Simulation summary

formula	space group	system	functional	result
Sr2Cu2ZnO2S2	No. 139	-	r2SCAN shifted to the HSE06 gap	refractive index at long wavelengths 2.35; electronic permittivity 5.54; refractive index at 589 nm 2.48; birefringence at long wavelengths 0.012; birefringence at 589 nm 0.019; onset of direct absorption at 1 per μm 2.52 eV
Cs4Pu3O10	Amm2	-	DFT (r2SCAN)	hole mass (along a) 1.9 m_e
ordered Mg0.5Zn0.5Ag3	No. 187	-	DFT (r2SCAN)	field gradient Vzz (Mg) -0.18 ×10²¹ V/m²; field gradient's asymmetry (Mg) 0.00; quadrupole coupling size (Mg) 0.884 MHz; highest NQR line (Mg) 0.265 MHz; field gradient Vzz (Zn) -0.40 ×10²¹ V/m²; field gradient's asymmetry (Zn) 0.00
Ag3InGa9	No. 12	-	DFT (r2SCAN)	computed band gap 0.0 eV
NaCoZnH6	No. 149	-	r2SCAN+SOC	valence spin splitting 0.00 meV; valence spin splitting coefficient α 0.08 eV Å; conduction spin splitting 26 meV
La2Ag2As3	No. 12	-	DFT (r2SCAN)	electron mass (at 6° from the normal to the ab plane) 0.14 m_e; electron mass (along b) 0.63 m_e; electron mass (at 6° from a) 1.2 m_e
MnGaF5	No. 15	-	r2SCAN+U	mean Bader charge (Mn) 1.70 e; mean Bader charge (Ga) 2.22 e; mean Bader charge (F) -0.78 e
TlIO3	No. 160	-	DFT (r2SCAN)	bulk modulus 28 GPa
Sc3GaCN	No. 164	-	DFT (r2SCAN)	width of hyperbolic range 0.00 eV; mean interband ε2 from 800 to 2500 nm 20
La4P3Te	No. 194	-	r2SCAN+rVV10	permittivity at 633 nm (ε1) 12; permittivity at 633 nm (ε2) 5.2
TbHoCl3	No. 12	-	r2SCAN+rVV10	nearest neighbours (Tb–Cl) 2.70 Å; nearest neighbours (Ho–Cl) 2.72 Å
BiCuF6	No. 148	-	DFT (r2SCAN)	sizes of spin moments (with spin-orbit coupling, Cu) 1.17 μB
NaScP2S6	No. 43	-	DFT (r2SCAN)	electron mass (along c) 1.6 m_e; electron mass (along a) 3.8 m_e; electron mass (along b) 18 m_e
Sr2IF3	No. 12	-	DFT (r2SCAN)	electron mass (along b) 0.52 m_e; electron mass (at 7° from [101]) 0.99 m_e; electron mass (at 21° from [10−1]) 1.1 m_e
TiIrPtGa	No. 119	-	DFT (r2SCAN)	elastic constant (C11) 317 GPa; elastic constant (C12) 222 GPa; elastic constant (C13) 162 GPa; elastic constant (C33) 389 GPa; elastic constant (C44) 86.4 GPa; elastic constant (C66) 190 GPa
Sc2Ni3Ge	No. 166	-	DFT (r2SCAN)	width of hyperbolic range 0.00 eV; mean interband ε2 from 800 to 2500 nm 40
Sr2CuAuSb2	No. 187	121Sb nuclear gamma resonance (NGR) spectrum	r2SCAN+rVV10	mean isomer shift against InSb 1.73 mm/s
La2Rh4SnP3	No. 115	-	DFT (r2SCAN)	field gradient Vzz (La) 6.40 ×10²¹ V/m²; field gradient's asymmetry (La) 0.96; quadrupole coupling size (La) 31.9 MHz; highest NQR line (La) 6.16 MHz; field gradient Vzz (Sn) -21.8 ×10²¹ V/m²; field gradient's asymmetry (Sn) 0.00
Lu2Sn2O7	Fd-3m	-	DFT (r2SCAN)	shear modulus 105 GPa; Young's modulus 267 GPa; Poisson ratio 0.27; density 8.50 g/cm³; hydrostatic bulk modulus 192 GPa; universal anisotropy index 0.07
CaGdAgF6	P-6	-	r2SCAN shifted to the HSE06 gap	refractive index at 589 nm (across c) 1.62; refractive index at 589 nm (along c) 1.64
RbKHgO2	No. 107	-	DFT (r2SCAN)	hole mass (in the ab plane) 2.8 m_e; hole mass (along c) 13 m_e
La2GaBi	Cmcm	-	r2SCAN+rVV10	states at the Fermi level 0.44 per eV per atom
ReH7C2O5	P-1	-	r2SCAN+rVV10	formation energy -0.8 eV per atom
Am3O4Br	Cmcm	-	r2SCAN shifted to the HSE06 gap	refractive index at long wavelengths 2.34; electronic permittivity 5.46; refractive index at 589 nm 2.65; birefringence at long wavelengths 0.149; birefringence at 589 nm 0.239; onset of direct absorption at 1 per μm 2.61 eV